ZrSSe in P3m1, on the lattice of SnSSe
functional: PBE+D3(BJ)
remark: without LO-TO splitting
highest zone-center phonon: 296 cm⁻¹

defect chalcopyrite ZnGa₂S₄
functional: PBEsol+D3(BJ)
calculated smallest direct gap: 2.340 eV